Calculated properties

cubic HfPdAgAl [F4̄3m] by GGA-PBEsol => lowest zone-centre optic mode frequency (negative when imaginary) 99.92 cm-1
Sc4Zn3Al [R-3m] by PET-OMAD-S (machine-learned potential) => lowest zone-centre optic mode frequency (negative when imaginary) 98.00 cm-1
monoclinic Cs₂CaCd₂S₄ [C2/m] by GGA-PBEsol => lowest zone-centre optic mode frequency (negative when imaginary) 41.28 cm-1
rhombohedral Ru₃Rh₃Co₂ [R3̄m] by SevenNet-l3i5 (machine-learned potential) => lowest zone-centre optic mode frequency (negative when imaginary) 44.71 cm-1
CaAg2GaS4 [I-42m] by MACE-MPA-0 (machine-learned potential) => lowest zone-centre optic mode frequency (negative when imaginary) 27.31 cm-1
tetragonal CoNiCu₃ [I4mm] by PET-OMat-S (machine-learned potential) => lowest zone-centre optic mode frequency (negative when imaginary) 107.2 cm-1
orthorhombic ScCuGa₂ [Cmcm] by GGA-PBEsol => lowest zone-centre optic mode frequency (negative when imaginary) 83.27 cm-1
Cd4HgSeTe4 [Cm] by Stillinger-Weber (force field) => lowest zone-centre optic mode frequency (negative when imaginary) 41.40 cm-1
tetragonal Hf₅SnSb₂ [I4/mcm] by GGA-PBEsol => lowest zone-centre optic mode frequency (negative when imaginary) 39.71 cm-1
tetragonal MoAl₄ [I4/m] by SevenNet-0 (machine-learned potential) (remark: doubtful: it relaxed to a cell whose proportions differ from the given one's by over 8%) => lowest zone-centre optic mode frequency (negative when imaginary) 107.0 cm-1
TaMoSi [P-62m] by PET-OMat-S (machine-learned potential) => lowest zone-centre optic mode frequency (negative when imaginary) 82.28 cm-1
trigonal BaTiV₂O₈ [P3̄m1] by GGA-PBEsol => lowest zone-centre optic mode frequency (negative when imaginary) 27.04 cm-1
hexagonal Rb₂KAs [P6₃/mmc] by GGA-PBEsol => lowest zone-centre optic mode frequency (negative when imaginary) 41.85 cm-1
rhombohedral CsCO₃ [R3̄c] by GGA-PBEsol => lowest zone-centre optic mode frequency (negative when imaginary) 17.82 cm-1
tetragonal BaGa₂Ge₂ [I4/mmm] by GGA-PBEsol => lowest zone-centre optic mode frequency (negative when imaginary) 73.24 cm-1
monoclinic PdAu₆In₂ [C2/m] by GGA-PBEsol => lowest zone-centre optic mode frequency (negative when imaginary) 44.81 cm-1
Mg4PdZn2 [R-3m] by PET-OMat-S (machine-learned potential) => lowest zone-centre optic mode frequency (negative when imaginary) 75.22 cm-1
MnAlB [C2/m] by GGA-PBEsol => lowest zone-centre optic mode frequency (negative when imaginary) 263.4 cm-1
orthorhombic ordered K₀.₆Na₀.₄I [Immm] by PET-OMAD-S (machine-learned potential) => lowest zone-centre optic mode frequency (negative when imaginary) 26.48 cm-1
orthorhombic HgZn₂S₃ [Fdd2] by MACE-MPA-0+D3(BJ) (machine-learned potential) => lowest zone-centre optic mode frequency (negative when imaginary) 31.81 cm-1
trigonal ordered Cs₁.₅Rb₁.₅Bi [P3m1] by GGA-PBEsol => lowest zone-centre optic mode frequency (negative when imaginary) 22.74 cm-1
monoclinic MoIr₄Cu₃Al₄ [C2] by PET-OMat-S (machine-learned potential) => lowest zone-centre optic mode frequency (negative when imaginary) 73.24 cm-1
tetragonal Sc₄FeGa₃ [P4/mmm] by GGA-PBEsol => lowest zone-centre optic mode frequency (negative when imaginary) 77.52 cm-1
tetragonal Hf₂Au₃ [I4/mmm] by GGA-PBEsol => lowest zone-centre optic mode frequency (negative when imaginary) 47.19 cm-1
orthorhombic YSc₂N₃ [Cmcm] by GGA-PBEsol => lowest zone-centre optic mode frequency (negative when imaginary) 12.66 cm-1
MgPbSnSe3 [P3m1] by PET-OMAD-S (machine-learned potential) => lowest zone-centre optic mode frequency (negative when imaginary) 53.13 cm-1
orthorhombic HfTi₅In₆ [Immm] by GGA-PBEsol => lowest zone-centre optic mode frequency (negative when imaginary) 75.17 cm-1
tetragonal SrScAs [P4/nmm] by GGA-PBEsol => lowest zone-centre optic mode frequency (negative when imaginary) 76.85 cm-1
tetragonal LaCoIrGe₂ [I4̄m2] by GGA-PBEsol => lowest zone-centre optic mode frequency (negative when imaginary) 112.0 cm-1
Ba2IrO6 [Fm-3m] by GGA-PBEsol => lowest zone-centre optic mode frequency (negative when imaginary) 40.47 cm-1
rhombohedral AgCu₈ [R3̄] by PET-MAD-S 1.6 (machine-learned potential) => lowest zone-centre optic mode frequency (negative when imaginary) 87.81 cm-1
triclinic AsNbO₄ [P1̄] by SevenNet-0+D3(BJ) (machine-learned potential) => lowest zone-centre optic mode frequency (negative when imaginary) 97.54 cm-1